- dried amorphous SiO2, with strained, exposed Si and 1.4 free OH per nm², C atom (in CHO2; bonded to H and 2 O) of reacted HCOOH (split into CHO2 (on Si) and H (on O)), coverage 0.69 per nm²: PBEsol ΔSCF on r²SCAN+rVV10 geometries (remark: its lab check passed, but had no case like this; one small patch, and a learned potential made the glass; the surface is metastable, as it has a lower form; other products may be lower; less sure, as electrons probably drifted into a level that the hole pulls down) C 1s core ionization energy (relative to the vacuum level of the surface with no adsorbate, calibrated using one experimental peak) 295.33 eV
- gaseous isobutane, C atom (bonded to H and 3 C), isolated molecule: r²SCAN ΔSCF on r²SCAN+rVV10 geometries C 1s core ionization energy (vacuum-level reference, calibrated using one measured peak) 290.66 eV, ΔBE(C 1s) vs. gas-phase CH₄ (reference C bonded to 4 H) -0.18 eV, initial-state contribution to the C 1s core-level shift relative to C bonded to 4 H in gas-phase CH₄ 0.65 eV, final-state effect on the C 1s core-electron binding energy shift from C bonded to 4 H in gaseous CH₄ -0.83 eV